Computed values

At the r²SCAN+rVV10 level, SnRb2As2Se6 in P-3 shows a calculated density of 4.56 g/cc, an energy above the lowest-energy combination of other phases of -15 meV atom⁻¹ and an energy of cohesion of 3.15 eV per atom.

According to DFT-r2SCAN, Sr6HoSc(BO3)6 in R-3 has a calculated density of 4.51 g/cc and an energy above the lowest-energy combination of other phases of -8 meV atom⁻¹.

At the DFT-r2SCAN level, Ag2CaS2 in P-3m1 shows a calculated density of 5.13 g/cc, an energy above the lowest-energy combination of other phases of 21 meV atom⁻¹ and an energy of cohesion of 3.78 eV per atom.

At the DFT-r2SCAN level, Cu3PdCa4 in Pmm2 shows a calculated density of 4.03 g/cc, an energy above the lowest-energy combination of other phases of 8 meV atom⁻¹, an energy of cohesion of 3.28 eV per atom and a DOS at the Fermi level of 0.40 per eV per atom.

According to DFT-r2SCAN, HgAgY2 in Fm-3m has a calculated density of 8.20 g/cc, an energy above the lowest-energy combination of other phases of -1 meV atom⁻¹, an energy of cohesion of 3.36 eV per atom and a DOS at the Fermi level of 0.75 per eV per atom.

According to DFT-r2SCAN, GaRuTi in I4mm (NM calculation) has a calculated density of 8.33 g/cc, an energy of cohesion of 5.17 eV per atom and a DOS at the Fermi level of 1.621 per eV per atom.

At the DFT-r2SCAN level, D024 Pd3Hf shows a calculated density of 13.10 g/cc, an energy above the lowest-energy combination of other phases of -121 meV atom⁻¹, an energy of cohesion of 5.55 eV per atom and a DOS at the Fermi level of 0.15 per eV per atom.

According to DFT-r2SCAN, Pr3Ni2Sn7 in Cmmm has a calculated density of 7.81 g/cc, an energy above the lowest-energy combination of other phases of 17 meV atom⁻¹ and a DOS at the Fermi level of 0.30 per eV per atom.

At the DFT-r2SCAN level, SrCs2F4 in I4/mmm shows a calculated density of 4.26 g/cc, an energy above the lowest-energy combination of other phases of 19 meV atom⁻¹ and an energy of cohesion of 4.38 eV per atom.

At the DFT-r2SCAN level, NiEuN in P4_2/mmc shows a calculated density of 8.00 g/cc, an energy above the lowest-energy combination of other phases of -5 meV atom⁻¹, an energy of cohesion of 4.70 eV per atom and a DOS at the Fermi level of 0.89 per eV per atom.

According to r²SCAN+rVV10, Zn2GeSiP4 in I-4 has a calculated density of 3.84 g/cc, an energy above the lowest-energy combination of other phases of 0 meV atom⁻¹ and an energy of cohesion of 3.65 eV per atom.

At the r²SCANh level, Zn16Hf7VO32 in C2/m shows a calculated density of 6.80 g/cc and an energy above the lowest-energy combination of other phases of 74 meV atom⁻¹.

At the DFT-r2SCAN level, CsCaCo4P4 in P4/mmm (no spin) shows a calculated density of 5.10 g/cc, an energy of cohesion of 4.21 eV per atom and a DOS at the Fermi level of 0.686 per eV per atom.

According to DFT-r2SCAN, CuRhSr2 in R3m has a calculated density of 4.55 g/cc, an energy above the lowest-energy combination of other phases of -39 meV atom⁻¹, an energy of cohesion of 3.45 eV per atom and a DOS at the Fermi level of 0.61 per eV per atom.

According to r²SCAN+rVV10, VSn2 in Fddd (no spin) has a calculated density of 8.01 g/cc, an energy of cohesion of 3.98 eV per atom and a DOS at the Fermi level of 0.649 per eV per atom.

At the DFT-r2SCAN level, RhDyH2 in P4/mmm shows a calculated density of 9.74 g/cc, an energy above the lowest-energy combination of other phases of 60 meV atom⁻¹ and a DOS at the Fermi level of 0.32 per eV per atom.

According to DFT-r2SCAN, CaAlF5 in P21/c has a calculated density of 2.99 g/cc, an energy above the lowest-energy combination of other phases of 7 meV atom⁻¹ and an energy of cohesion of 5.46 eV per atom.

According to r²SCAN+rVV10, hexagonal TaB2 has a calculated density of 12.36 g/cc, an energy above the lowest-energy combination of other phases of 58 meV atom⁻¹, an energy of cohesion of 7.68 eV per atom and a DOS at the Fermi level of 0.31 per eV per atom. As measured, TaB2 (P6/mmm) has a density of 12.54 g/cm³ and a cohesive energy of 7.37 eV per atom (hexagonal, atomization energy from thermochemical data at 298 K).

According to DFT-r2SCAN, Ga15Ti20Ge25F in C2 (NM calculation) has a calculated density of 6.56 g/cc, an energy of cohesion of 4.29 eV per atom and a DOS at the Fermi level of 0.453 per eV per atom.

According to DFT-r2SCAN, Sn3GeO8 in Immm has a calculated density of 6.77 g/cc, an energy above the lowest-energy combination of other phases of 35 meV atom⁻¹ and an energy of cohesion of 4.85 eV per atom.

At the r²SCAN+rVV10 level, rhombohedral perovskite NbKO3 shows a calculated density of 4.65 g/cc, an energy above the lowest-energy combination of other phases of -90 meV atom⁻¹ and an energy of cohesion of 6.08 eV per atom. When NbKO3 (distorted perovskite, Amm2) is measured, the density is 4.62 g/cm³.

At the DFT-r2SCAN level, Cu2SiTeSe2 in Imm2 shows a calculated density of 5.44 g/cc, an energy above the lowest-energy combination of other phases of 25 meV atom⁻¹ and an energy of cohesion of 3.57 eV per atom.

According to DFT-r2SCAN, DyPtAl in Pnma has a calculated density of 10.94 g/cc, an energy above the lowest-energy combination of other phases of -71 meV atom⁻¹ and a DOS at the Fermi level of 0.44 per eV per atom.

According to r²SCAN+rVV10, Sn2PbGe in I-42d has a calculated density of 6.55 g/cc, an energy of cohesion of 3.41 eV per atom and a DOS at the Fermi level of 0.078 per eV per atom.

According to DFT-r2SCAN, cryolite-type CrNa3F6 has a calculated density of 3.22 g/cc, an energy above the lowest-energy combination of other phases of -40 meV atom⁻¹ and an energy of cohesion of 4.30 eV per atom.

At the r²SCAN+rVV10 level, Zr3HfO in Pm-3m shows a calculated density of 8.42 g/cc, an energy above the lowest-energy combination of other phases of 38 meV atom⁻¹, an energy of cohesion of 6.71 eV per atom and a DOS at the Fermi level of 0.67 per eV per atom.

At the r²SCAN+rVV10 level, ZrSnS3 in Pnma shows a calculated density of 4.24 g/cc, an energy above the lowest-energy combination of other phases of -15 meV atom⁻¹ and an energy of cohesion of 5.04 eV per atom. In the lab, it shows a density of 4.302 g/cm³ (orthorhombic, calculated from X-ray cell).

According to DFT-r2SCAN, AlTi2C MAX phase has a calculated density of 4.03 g/cc, an energy of cohesion of 5.94 eV per atom and a DOS at the Fermi level of 0.312 per eV per atom. When it is measured, the density is 4.1 g/cm³ (211 MAX phase).

At the r²SCAN+rVV10 level, VCaO2 in R-3m shows a calculated density of 4.50 g/cc, an energy above the lowest-energy combination of other phases of 32 meV atom⁻¹ and an energy of cohesion of 5.98 eV per atom.

At the DFT-r2SCAN level, Sn2Ga2Ca3 in Immm shows a calculated density of 4.32 g/cc, an energy above the lowest-energy combination of other phases of 10 meV atom⁻¹, an energy of cohesion of 3.31 eV per atom and a DOS at the Fermi level of 0.25 per eV per atom.

At the DFT-r2SCAN level, Ir7Ti in Fm-3m shows a calculated density of 20.34 g/cc, an energy above the lowest-energy combination of other phases of -20 meV atom⁻¹, an energy of cohesion of 7.20 eV per atom and a DOS at the Fermi level of 0.57 per eV per atom.

At the DFT-PBEsol level, Al4Ga2O9 in C2/m shows a calculated density of 4.45 g/cc and an energy above the lowest-energy combination of other phases of 17 meV atom⁻¹.